First-principles data

Gd16Ti15O48B [P1, triclinic]
functional: r2SCAN+U
shear modulus: 73 GPa
Young's modulus: 192 GPa